Calculated properties

Q: What does PBEsol give for the (110) face of IrNiCu4 [P4/mmm] (9.2 Å thick)?
A: The surface energy per unit area is 2.3 J m⁻².

Q: What does r2SCAN give for the (10-11) surface of MnSn [P6/mmm] (10.6 Å film)?
A: The surface energy per unit area is 1.1 J m⁻².

Task: estimate the SOGGA result for the (0001) surface of Mo2Cr [P-3m1] (5.3 Å film).
Answer: surface energy per unit area 3.4 J m⁻²

Task: estimate the r2SCAN+SOC result for the (100) face of LaZrNbN3 [P21/m] (11.2 Å thick) (remark: doubtful: it includes the strain energy of another functional's geometry).
Answer: surface energy per unit area 2.2 J m⁻²

Q: What does HSE06 give for the (10-10) face of GaAl2As3 [P63mc] (3.5 Å thick)?
A: The surface energy per unit area is 0.5 J m⁻².

Task: estimate the HSE06 result for the (110) surface of PdAgZn2 [Fm-3m] (4.3 Å film) (remark: doubtful: it includes the strain energy of another functional's geometry).
Answer: surface energy per unit area 0.9 J m⁻²

Q: What does r2SCAN give for the (100) surface of Co8Pt3 [C2/m] (3.9 Å film)?
A: The surface energy per unit area is 2.4 J m⁻².

Q: What does LDA give for the (010) face of IrPTe [Pmn21] (4.9 Å thick) (remark: doubtful: it includes the strain energy of another functional's geometry)?
A: The surface energy per unit area is 1.6 J m⁻².